DFT results

Pd<sub>Ga</sub> in wurtzite GaN (P6<sub>3</sub>mc, No. 186) (charge +1, spin 1, about C3v symmetry, nucleus: N with 1 Pd at 1.97 Å and 3 Ga at 2.00 Å, 1.97 Å from the atom with the most spin) was studied in DFT-HSE06, where its N<sub>p</sub>↑ − N<sub>p</sub>↓ in the atom's PAW sphere equals -0.002 electrons.
The Al<sub>Ga</sub>-Li<sub>Ga</sub> complex in β-Ga<sub>2</sub>O<sub>3</sub> (charge -1, spin 1/2, on the Ga site with 4 O at a mean 1.84 Å and the Ga site with 6 O at a mean 2.00 Å, about C1 symmetry, nucleus: O with 2 Ga at 2.01 Å and 1 Li at 2.05 Å, with the most spin) was studied in DFT-HSE06, where its N<sub>p</sub>↑ − N<sub>p</sub>↓ in the atom's PAW sphere equals 0.720 electrons.
Within DFT-HSE06, Hf on Al's site next to a vacancy of Al in α-Al2O3 (R-3c) (charge +1, spin 3/2, about C1 symmetry, nucleus: O with 3 Al at 1.89 to 1.95 Å, 3.23 Å from the atom with the most spin) (remark: the ground state is unsure) is found to have a N<sub>p</sub>↑ − N<sub>p</sub>↓ in the atom's PAW sphere of 0.653 electrons.
The Ga<sub>Zr</sub>-Si<sub>Zr</sub> complex in monoclinic ZrO<sub>2</sub> (charge 0, spin 1/2, about C1 symmetry, nucleus: O with 4 Zr at 2.15 to 2.36 Å, 2.51 Å from the atom with the most spin) was studied in DFT-HSE06 (remark: a lower, rearranged state exists), where its N<sub>p</sub>↑ − N<sub>p</sub>↓ in the atom's PAW sphere equals 0.031 electrons.
Pd<sub>Hf</sub> in monoclinic HfO<sub>2</sub> (charge -3, spin 1/2, about C1 symmetry, nucleus: O with 2 Hf at 1.94 to 2.05 Å and 1 Pd at 2.09 Å, 2.09 Å from the atom with the most spin) was studied in DFT-HSE06, where its N<sub>p</sub>↑ − N<sub>p</sub>↓ in the atom's PAW sphere equals 0.029 electrons.
The Y<sub>Al</sub>-v<sub>Al</sub> complex in wurtzite AlN (P6<sub>3</sub>mc, No. 186) (charge -2, spin 1/2, about Cs symmetry, nucleus: N with 3 Al at 1.86 Å, with the most spin) was studied in DFT-HSE06, where its N<sub>p</sub>↑ − N<sub>p</sub>↓ in the atom's PAW sphere equals 0.504 electrons.
Within DFT-HSE06, the Al<sub>Zr</sub>-Al<sub>Zr</sub> complex in ordered Hf<sub>0.5</sub>Zr<sub>0.5</sub>O<sub>2</sub> (Pc, No. 7) (polar orthorhombic phase, Hf and Zr in alternate (001) planes, charge -1, spin 1/2, about C1 symmetry, nucleus: O with 1 Al at 1.87 Å and 1 Hf at 2.21 Å, with the most spin) (remark: this charge is never the stable one) is found to have a N<sub>p</sub>↑ − N<sub>p</sub>↓ in the atom's PAW sphere of 0.620 electrons.
The Hf<sub>Si</sub>-Cu<sub>i</sub> complex in low quartz (SiO<sub>2</sub>) (charge 0, spin 1/2, about C1 symmetry, nucleus: O with 1 Si at 1.59 Å and 1 Hf at 1.98 Å, 2.64 Å from the atom with the most spin) was studied in DFT-HSE06 (remark: this charge is never the stable one), where its N<sub>p</sub>↑ − N<sub>p</sub>↓ in the atom's PAW sphere equals 0.061 electrons.
N on O's site next to a vacancy of O in MgO (Fm-3m) (charge +2, spin 1/2, about C2 symmetry, nucleus: O with 6 Mg at 2.07 to 2.17 Å, 2.9 Å from the atom with the most spin, mean of 2 alike) was studied in DFT-HSE06, where its N<sub>p</sub>↑ − N<sub>p</sub>↓ in the atom's PAW sphere equals 0.017 electrons.
Hg on Sn's site in rutile SnO2 (P42/mnm) (charge -1, spin 1/2, about C2h symmetry, nucleus: O with 3 Sn at 2.05 to 2.08 Å, 4.69 Å from the atom with the most spin, mean of 2 alike) was studied in DFT-HSE06, where its N<sub>p</sub>↑ − N<sub>p</sub>↓ in the atom's PAW sphere equals 0.015 electrons.
Al on Y's site in cubic Y2O3 (Ia-3) (charge +2, spin 1, on the Y site with 6 O at a mean 2.28 Å, about C2 symmetry, nucleus: O with 3 Y at 2.24 to 2.34 Å, with the most spin, mean of 2 alike) was studied in DFT-HSE06, where its N<sub>p</sub>↑ − N<sub>p</sub>↓ in the atom's PAW sphere equals 0.654 electrons.
Se<sub>N</sub> in beta-Si<sub>3</sub>N<sub>4</sub> (P6<sub>3</sub>/m, No. 176) (charge +2, spin 1/2, on the N site with 3 Si at a mean 1.73 Å, about C3h symmetry, nucleus: N with 3 Si at 1.78 Å, 2.75 Å from the atom with the most spin, mean of 2 alike) was studied in DFT-HSE06, where its N<sub>p</sub>↑ − N<sub>p</sub>↓ in the atom's PAW sphere equals 0.132 electrons.
The Be<sub>B</sub>-C<sub>N</sub> complex in BN (F-43m, No. 216) (charge -1, spin 1/2, about C3v symmetry, nucleus: N with 3 B at 1.53 Å and 1 Be at 1.63 Å, 2.76 Å from the atom with the most spin, mean of 3 alike) was studied in DFT-HSE06, where its N<sub>p</sub>↑ − N<sub>p</sub>↓ in the atom's PAW sphere equals 0.016 electrons.